1. the gas-phase dissociation Hdmamp⁺ → CH3C(CH2)(CH3)OH⁺ (rearranged) + NMe2, parent molecule: 1-dimethylamino-2-methyl-2-propanol: ωB97M-V//ωB97X-D3(BJ) (remark: not checked against measurements) dissociation energy at 0 K 1.68 eV
2. SnHF⁻(g) → SnH(g) + F⁻(g): ωB97M-V//ωB97X-D3(BJ) (remark: not checked against measurements) dissociation energy at 0 K 2.71 eV
3. TaCl5(C2H4)⁻(g) → TaCl4(C2H4)(g) + Cl⁻(g): ωB97M-V//ωB97X-D3(BJ) (remark: not checked against measurements) dissociation energy at 0 K 2.64 eV
4. gas-phase dissociation InH3(PMe3)⁻ (in loosely held pieces) → InH2(PMe3) + H⁻: ωB97M-V//ωB97X-D3(BJ) (remark: not checked against measurements; the ion is at best metastable; a dipole-bound anion wouldn't show in this basis) dissociation energy at 0 K 2.33 eV
5. gas-phase dissociation SiCl2(OSiMe3)⁺ → SiCl2⁺ + OSiMe3: ωB97M-V//ωB97X-D3(BJ) (remark: not checked against measurements) dissociation energy at 0 K 6.49 eV
6. the gas-phase dissociation Ru(CO)4(NCMe)⁺ → Ru(CO)4 + MeCN⁺, NCMe: acetonitrile: ωB97M-V//ωB97X-D3(BJ) (remark: not checked against measurements) dissociation energy at 0 K 6.28 eV
7. gas-phase dissociation CoO(OH)2⁺ (rearranged) → CoO(OH) + OH⁺: ωB97M-V//ωB97X-D3(BJ) (remark: not checked against measurements; the double hybrid and the other functionals disagree; unsure, as CCSD(T) disagrees; spin-contaminated) dissociation energy at 0 K 5.62 eV
8. gas-phase dissociation HfCl3(acac)⁻ → HfCl3 + acac⁻, acac: acetylacetonato: ωB97M-V//ωB97X-D3(BJ) (remark: not checked against measurements) dissociation energy at 0 K 4.54 eV
9. gas-phase dissociation SnF4(NH3)⁺ (in loosely held pieces) → SnF3(NH3)⁺ + F: ωB97M-V//ωB97X-D3(BJ) (remark: not checked against measurements) dissociation energy at 0 K 1.80 eV
10. reaction Ga(SiCl3)Cl2⁺(g) → GaCl2⁺(g) + SiCl3(g): ωB97M-V//ωB97X-D3(BJ) (remark: not checked against measurements) dissociation energy at 0 K 1.21 eV
11. dissociation of gas-phase NbOF⁺ into NbO⁺ and F: ωB97M-V//ωB97X-D3(BJ) (remark: not checked against measurements) dissociation energy at 0 K 4.91 eV
12. dissociation of gas-phase AlFBr2⁺ into AlBr2⁺ and F: ωB97M-V//ωB97X-D3(BJ) (remark: not checked against measurements) dissociation energy at 0 K 3.27 eV
13. gas-phase dissociation SiMe3(NHSiMe3)⁺ → SiMe2(NHSiMe3) + CH3⁺: ωB97M-V//ωB97X-D3(BJ) (remark: not checked against measurements) dissociation energy at 0 K 5.48 eV
14. gas-phase dissociation Co(OMe)⁺ → Co + OCH3⁺ (rearranged): ωB97M-V//ωB97X-D3(BJ) (remark: not checked against measurements) dissociation energy at 0 K 2.59 eV
15. gas-phase dissociation SnMeI3⁺ → SnMeI2 + I⁺: ωB97M-V//ωB97X-D3(BJ) (remark: not checked against measurements) dissociation energy at 0 K 3.83 eV
16. removal of one neutral hydrogen atom from a free, rearranged Ru(O)H2⁺ ion to leave Ru(O)H⁺: ωB97M-V//ωB97X-D3(BJ) (remark: not checked against measurements; a ground state's spin is unsure) dissociation energy at 0 K 3.92 eV